Simulation summary

compound & space group & theory & result \\
\hline
AlB$_{12}$H$_{12}$ & P$\bar{1}$, #2 & r2SCAN+rVV10 & cell volume per atom 9 Å³/atom \\
CaMgSc$_{4}$S$_{8}$ & R3m, #160 & r2SCAN shifted to the HSE06 gap & n$_{o}$(589 nm) 2.50; refractive index along the c axis at 589 nm 2.41 \\
CsLiCoBr$_{4}$ & P2$_{1}$/m, #11 & r2SCAN+U+rVV10 & m*$_{h}$,b 0.63 m₀; m$_{h}$* along a 17 m₀ \\
TaOBrCl2 & C2/m & r2SCAN+rVV10 & zz component of the Ta electric-field-gradient tensor in its principal axis system -65.9 ×10²¹ V/m²; EFG asymmetry parameter η at the Ta site 0.16; size of the Ta NMR quadrupolar coupling C$_{Q}$ 5051 MHz; Ta NQR frequency ν$_{NQR}$ (highest line) 1080 MHz; zz component of the O electric-field-gradient tensor in its principal axis system -0.62 ×10²¹ V/m²; EFG asymmetry parameter η at the O site 0.60 \\
Cd$_{3}$In$_{2}$F$_{8}$ & C2/m, #12 & r2SCAN+rVV10 & ΔH$_{f}$ -2.2 eV atom⁻¹ \\
ZrPdPtIn & F$\bar{4}$3m, #216 & r2SCAN meta-GGA & Fermi-level density of states g(E$_{F}$) in the presence of SOC 0.58 per eV per atom \\
C$_{9}$H$_{10}$N$_{4}$O$_{2}$S & P$\bar{1}$, #2 & r2SCAN+rVV10 shifted to the HSE06 gap & refractive index extrapolated to infinite wavelength 1.81; electronic part of the relative permittivity (ε$_{el}$) 3.29; refractive index at a wavelength of 589 nm 1.87; static electronic birefringence 0.478; birefringence (λ = 589 nm) 0.555; Abbe no. 19 \\
C$_{20}$H$_{16}$Cl$_{6}$N$_{4}$O$_{4}$ & P$\bar{1}$, #2 & HSE06 hybrid DFT & computed direct band gap 1.51 eV; computed electronic band gap E$_{g}$ with SOC included 1.51 eV \\
Sr$_{4}$YS$_{5}$ & I4/m, #87 & r2SCAN+rVV10 & cell volume per atom 26 Å³/atom \\
Zr$_{2}$Rh$_{3}$In$_{2}$ & R$\bar{3}$m, #166 & r2SCAN meta-GGA & n(In 5p) per atom summed over filled states 2.2; E$_{F}$-referenced center of mass of the occupied In 5p partial DOS -3.26 eV \\
Rb$_{2}$ZnSb$_{2}$ & C2/m, #12 & r2SCAN+rVV10 & nearest-neighbour Zn–Sb distance 2.66 Å; nearest-neighbour Rb–Sb distance 3.58 Å; nearest-neighbour Rb–Zn distance 3.60 Å \\
YSc$_{3}$Fe & Pm$\bar{3}$m, #221 & r2SCAN + SOC & Y orbital moment for magnetization along the a axis -0.002 μB; Fe orbital moment for magnetization along the a axis 0.023 μB \\
LaZnIn4 & P21/m & r2SCAN meta-GGA & intraband plasma frequency 4.79 eV; root-mean-square Fermi velocity 7.19 ×10⁵ m/s; ρ·λ 16.5 ×10⁻¹⁶ Ω m²; lowest plasma frequency ω$_{p}$ 4.64 eV; largest principal plasma frequency 5.00 eV; product of bulk resistivity and mean free path (ρ$_{0λ}$) along the optimal axis 15.0 ×10⁻¹⁶ Ω m² \\
Fr$_{2}$PS$_{5}$ & P$\bar{1}$, #2 & r2SCAN+rVV10 & energy above hull (E$_{hull}$) 0.0 meV/atom; volumetric mass density 4.17 g/cm^3; heat of formation with spin-orbit effects included -0.880 eV atom⁻¹ \\
ordered In$_{0.75}$Al$_{0.25}$Sb & P$\bar{4}$3m, #215 & r2SCAN+rVV10 & computed direct band gap 0.59 eV; computed electronic band gap E$_{g}$ with SOC included 0.38 eV \\
Nb$_{2}$CoPd & P4/mmm, #123 & r2SCAN meta-GGA & interband imaginary permittivity ε″ at 0.5 eV 65; interband imaginary permittivity ε″ at 0.75 eV 47; interband imaginary permittivity ε″ at 1 eV 43; interband imaginary permittivity ε″ at 1.25 eV 45; interband imaginary permittivity ε″ at 1.5 eV 40; interband imaginary permittivity ε″ at 2 eV 26 \\
Fe$_{2}$OBr$_{3}$ & C2/m, #12 & r2SCAN+U+rVV10 shifted to the HSE06 gap & refractive index extrapolated to infinite wavelength 2.23; electronic part of the relative permittivity (ε$_{el}$) 4.98; refractive index at a wavelength of 589 nm 2.48; static electronic birefringence 0.115; birefringence (λ = 589 nm) 0.393; direct absorption onset at α = 1 μm⁻¹ 1.73 eV \\
BaAu2(SO4)4 & C2/m & r2SCAN meta-GGA & compression modulus 18 GPa \\
Mg14CdZnO16 & P4/mmm & r2SCAN meta-GGA & electron effective mass m* 0.36 m₀ \\
ZrCu$_{4}$Zn$_{5}$ & P4/mmm, #123 & r2SCAN meta-GGA & real part of the relative permittivity at 633 nm -11; imaginary part of the dielectric function at 633 nm 6.5 \\
AcMgZn$_{2}$In & I$\bar{4}$m2, #119 & r2SCAN meta-GGA & n(Ac 6d) per atom summed over filled states 2.8; E$_{F}$-referenced center of mass of the occupied Ac 6d partial DOS -1.89 eV; n(Ac 5f) per atom summed over filled states 0.4; E$_{F}$-referenced center of mass of the occupied Ac 5f partial DOS -2.23 eV; n(Zn 3d) per atom summed over filled states 9.9; E$_{F}$-referenced center of mass of the occupied Zn 3d partial DOS -7.26 eV \\
Y$_{3}$Mg$_{3}$Cu$_{2}$Au & P$\bar{6}$2m, #189 & r2SCAN meta-GGA & nearest-neighbour Mg–Au distance 2.75 Å; nearest-neighbour Mg–Cu distance 2.86 Å; nearest-neighbour Y–Cu distance 3.03 Å \\
Rb3BiCl6 & P21/c & r2SCAN+rVV10 & occupied Cl 3p band center relative to the valence band maximum -1.35 eV \\
Li$_{3}$LaBi$_{2}$S$_{6}$ & C2/m, #12 & r2SCAN meta-GGA & nearest-neighbour Li–S distance 2.58 Å; nearest-neighbour Bi–S distance 2.80 Å; nearest-neighbour La–S distance 2.88 Å \\